{"compound": "amorphous InGaZnO4", "system": "O atom (bonded to 2 Ga and 1 Zn; to 2 Ga and 2 Zn without the defect; 3.35 Å from the defect) at an O vacancy (charge +2; the missing O was bonded to 1 In, 1 Ga and 2 Zn; nearest metals Zn at 1.9 Å, Ga at 2.4 Å, Zn at 2.5 Å, In at 2.6 Å and Ga at 3.4 Å)", "method": "HSE06 on r2SCAN geometries", "remark": "such values missed their lab check; a learned potential made the glass; includes a lasting rearrangement of the glass", "¹⁷O quadrupolar coupling constant C_Q [MHz]": -5.29}
{"compound": "amorphous In-Ga-Zn-O (In:Ga:Zn = 1:1:2)", "system": "O atom (bonded to 1 In, 1 Ga and 2 Zn; 3.06 Å from the defect) at an O vacancy (charge 0; the missing O was bonded to 2 In and 2 Zn; nearest metals Zn at 1.7 Å, In at 2.2 Å, In at 2.6 Å, Zn at 3.0 Å and Ga at 3.1 Å)", "method": "DFT (r2SCAN)", "remark": "such values missed their lab check; a learned potential made the glass", "¹⁷O quadrupolar coupling constant C_Q [MHz]": 3.80, "electric field gradient asymmetry parameter": 0.79}
{"compound": "amorphous oxide of Ga and Zn in the atomic ratio 1:1", "system": "O atom (bonded to 1 Ga and 2 Zn; 3.49 Å from the defect) at interstitial H (charge +1; as a hydroxyl; nearest metals Zn at 2.3 Å, Zn at 2.4 Å, Zn at 2.5 Å, Zn at 2.8 Å and Zn at 3.2 Å)", "method": "LAK on r2SCAN geometries", "remark": "such values missed their lab check; a learned potential made the glass", "¹⁷O quadrupolar coupling constant C_Q [MHz]": -4.17}
{"compound": "amorphous In-Ga-Zn oxide (In:Ga:Zn = 5:1:3)", "system": "O atom (bonded to 2 In and 2 Zn at 1.94 to 2.40 Å), defect-free, quenched sample 3", "method": "DFT (r2SCAN)", "remark": "such values missed their lab check; a learned potential made the glass", "¹⁷O quadrupolar coupling constant C_Q [MHz]": -1.58, "electric field gradient asymmetry parameter": 0.28}